Computed values

Si(111), with one CH3 on each top Si atom, etch step (*Si)3Si(CH3) + HF(g) → (*Si)2SiF(CH3) + *SiH (HF breaking the Si-Si back bond), 1.15 nm² cell
functional: HSE06-D3(BJ)//r²SCAN+rVV10 with a CCSD(T) cluster correction
remark: r2SCAN+rVV10 missed its lab check on barriers; a lower path may exist
activation barrier (from the adsorbed state): 2.66 eV
transition-state energy (relative to the separated reactants): 2.55 eV
reverse barrier: 2.32 eV